Simulation summary

| compound | case | method | remark | result |
|---|---|---|---|---|
| peracetic acid-mediated oxidation of the Si–H bond of Si(GeH₃)(SiH₃)₂-H (a molecular model of SiGe) in water | one-step oxidation, [etchant] = 1 M, 3 extra explicit H2O | ωB97M-V/SMD//B3LYP-D4 | this method missed its lab check | Gibbs energy barrier ΔG‡ from separated reactants, new Si-O and H-O bonds, cleaved Si-H and O-O bonds and H transfer, 25 °C 143.8 kJ/mol |
| Si-H bond oxidation by H₂SO₅ in water (SiGe cluster model Si(GeH₃)₃-H) | 3 extra explicit H2O, preassociated etchant at 1 mol/L, concerted oxidation | ωB97M-V/SMD//B3LYP-D4 | this method missed its lab check; probably too high, as this functional overestimates saddles with a long O-O bond | Gibbs energy of activation Δ‡G from separate reactants (T = 25 °C, making Si–O and H–O, breaking Si–H and O–O, transferring 2 H) 135.8 kJ/mol |
| the aqueous cleavage of the Sn-O bond of Sn(OH)-OSnOH (a cluster model of SnO) by acid hydrolysis with H3O⁺ | 3 further explicit waters, etchant at 1 mol/L, hydrolysis | r²SCAN-D4/SMD//B3LYP-D4 | this method missed its lab check; no saddle was found, so a constrained structure stands in for it; includes the metal's uptake of water; the metal may hold too few waters; forms with a further bridge, which can be much lower, were left out | Gibbs energy of the transition state relative to the separated reactants (Sn-O forms and Sn-O breaks, 25 °C) -77.8 kJ/mol |
| the aqueous cleavage of the Ge-Si bond of GeH2(OH)-SiH3 (a cluster model of SiGe) by HF with H3O⁺ | 3 further explicit waters, etchant at 1 mol/L, its parts already together, direct path with no adduct | ωB97M-V/SMD//B3LYP-D4 | this method missed its lab check | ΔG(TS) vs. isolated reactants at 25 °C (Ge–F formation, Ge–Si scission, 3 H transfers) 170.1 kJ/mol; relative free energy of the product complex (PC) at 25 °C, with the sum of the isolated reactants set to zero -22.9 kJ/mol |
| aqueous oxidation of the Si-H bond of Si(GeH₃)₃-H (a SiGe cluster model) by H₂O₂ with HCl | 3 extra explicit H2O, preassociated etchant at 1 mol/L, concerted oxidation | ωB97M-V/SMD//B3LYP-D4 | this method missed its lab check; probably too high, as this functional overestimates saddles with a long O-O bond | Gibbs energy barrier ΔG‡ from separated reactants, new Si-O and H-O bonds, cleaved Si-H and O-O bonds and H transfer, 25 °C 138.5 kJ/mol |
| the aqueous oxidation of the Si-Si bond of Si(SiH3)F2-SiH3 (a cluster model of silicon) by H2O2 | no further explicit waters, etchant at 1 mol/L, one-step oxidation | PBE0-D3(BJ)/SMD//B3LYP-D4 | this method missed its lab check; a closed shell was kept, though an open one is lower | ΔG‡ (separated-reactant reference), 2 Si-O bonds form while Si-Si and O-O break and H transfers, 25 °C 112.4 kJ/mol |
| scission by aqueous OH⁻ of the Sn–N bond in a SnF₃-NHSn(OH)₃ cluster modeling the oxidized surface of tin nitride | hydrolytic pathway, 1 M etchant, 3 added explicit waters | PBE0-D3(BJ)/SMD//B3LYP-D4 | this method missed its lab check; no saddle was found, so a constrained structure stands in for it; includes the metal's uptake of water; the metal may hold too few waters; forms with a further bridge, which can be much lower, were left out | transition-state Gibbs energy with respect to the separated reactants (Sn–N scission, 25 °C) -143.5 kJ/mol |